Computed values

Task: estimate the DFT-LDA result for γ′-PtFe3N.
Answer: density of states within about 0.4 eV of the Fermi level 1.082 states/eV per atom, spin polarisation near the Fermi level -25.82 % and largest spin moment on one atom 2.146 μB

Task: estimate the r²SCAN+rVV10 result for a neutral vanadium-on-Pd antisite in PdV2 [P4/nmm, #129] (cell size N_atoms = 24) (remark: doubtful).
Answer: density of states within about 0.4 eV of the Fermi level 0.878 states/eV per atom, spin polarisation near the Fermi level -0.85 %, net spin moment of the cell 2.262 μB and largest spin moment on one atom 1.685 μB

Q: What does r2SCAN meta-GGA give for In5Rh [I4/mcm, #140]?
A: The density of states within about 0.4 eV of the Fermi level is 0.392 states/eV per atom.

Q: What does DFT-LDA give for TiHf2Se3Te3 [P3m1, #156] (remark: doubtful)?
A: The density of states within about 0.4 eV of the Fermi level is 0.307 states/eV per atom.

Task: estimate the DFT (PBEsol) result for a Li substitutional on Cu in Cu2SrSi2 [I4/mmm, #139] (1/10 substitution).
Answer: density of states within about 0.4 eV of the Fermi level 0.333 states/eV per atom

Q: What does DFT (PBEsol) give for Pb substituting for Ge in MnCoGe [P63/mmc] (1 in 12)?
A: The density of states within about 0.4 eV of the Fermi level is 0.794 states/eV per atom, the spin polarisation near the Fermi level is -11.76 %, the net spin moment of the cell is 35.64 μB and the largest spin moment on one atom is 2.643 μB.

Q: What does vdW-DF2 give for a neutral Zr vacancy (next to 5 Ge, 5 Ti and 5 Zr) in Zr5Ti5Ge6 [Amm2] (32-atom cell)?
A: The density of states within about 0.4 eV of the Fermi level is 0.700 states/eV per atom.

Task: estimate the r²SCAN+SOC result for Hf2PbC [P63/mmc].
Answer: density of states within about 0.4 eV of the Fermi level 0.362 states/eV per atom

Task: estimate the HISS result for Cu6ScSi2 [P4/mmm, #123].
Answer: density of states within about 0.4 eV of the Fermi level 0.266 states/eV per atom

Q: What does r²SCAN+rVV10 give for S substituting for O in LaRu4Cu3O12 [Im-3] (1 in 24)?
A: The density of states within about 0.4 eV of the Fermi level is 0.721 states/eV per atom.

Q: What does HSE06 hybrid DFT give for a neutral O vacancy (site 2 of 2) in Cs4O5At [I4] (30-atom cell) (remark: doubtful: the average over energy may be far from the value at the Fermi level itself, and can even change the other way)?
A: The density of states within about 0.4 eV of the Fermi level is 0.187 states/eV per atom.

Q: What does DFT-LDA give for a neutral S vacancy in AsS [C2/m] (36-atom cell)?
A: The density of states within about 0.4 eV of the Fermi level is 0.186 states/eV per atom.

Task: estimate the HISS result for a Pd substitutional on Ni (site 1 of 2) in Al6Cu3Ni2Pt [P4mm, #99] (1/8 substitution).
Answer: density of states within about 0.4 eV of the Fermi level 0.180 states/eV per atom

Q: What does optB88-vdW give for BaSr2Ga2Al3 [P63/mmc]?
A: The density of states within about 0.4 eV of the Fermi level is 0.443 states/eV per atom.

Q: What does OFR2 give for a neutral Co-on-Ti antisite in TiMnIr2Co2Al2 [P-4m2] (32-atom cell)?
A: The density of states within about 0.4 eV of the Fermi level is 0.382 states/eV per atom, the spin polarisation near the Fermi level is 37.06 %, the net spin moment of the cell is 23.06 μB and the largest spin moment on one atom is 3.270 μB.

Task: estimate the DFT (PBEsol) result for CoRu3Ca2Ge4 [P-4m2, #115] (remark: doubtful: it relaxed to a cell whose proportions differ from the given one's by over 8%).
Answer: density of states within about 0.4 eV of the Fermi level 0.591 states/eV per atom